Computed values

At the DFT-HSE06 level, MgIn₄S₇ (space group P3̄m1) shows a calculated minimum direct band gap of 2.09 eV and a calculated electronic band gap E_g with SOC included of 1.68 eV.

At the DFT-r2SCAN level, ScCuAu₄ (space group P4/mmm) shows an absorptive part of the interband relative permittivity at 0.5 eV of 31, an absorptive part of the interband relative permittivity at 0.75 eV of 33, an absorptive part of the interband relative permittivity at 1 eV of 28, an absorptive part of the interband relative permittivity at 1.25 eV of 21, an absorptive part of the interband relative permittivity at 1.5 eV of 22 and an absorptive part of the interband relative permittivity at 2 eV of 10.

According to r2SCAN+rVV10, Ni₂PdTe₆ (space group P3̄1m) has a ρλ figure of merit along the worst transport axis of 17.5 ×10⁻¹⁶ Ω m².

According to r2SCAN+U, Mn3Fe2W(PO4)6 (space group P1) has an electron DOS effective mass of 6.2 m0, a 300 K effective density of conduction-band states N_C of 3.8e+20 cm⁻³, an energy of the next same-spin conduction band above the lowest conduction band of 0.01 eV, a ΔE from CBM to opposite-spin CBM of 0.50 eV, an effective mass (holes) of 7.5 m0 and a hole density-of-states effective mass of 6.1 m0.